{"formula": "BaAg2SiSe2S2", "sg": "C2", "xc": "r2SCAN+rVV10", "S quadrupolar coupling magnitude [MHz]": 15.8, "highest ν_NQR(S) [MHz]": 8.70}
{"formula": "RbIn2UBr8", "sg": "#10", "xc": "r2SCAN+rVV10", "In quadrupolar coupling magnitude [MHz]": 93.0, "highest ν_NQR(In) [MHz]": 15.2}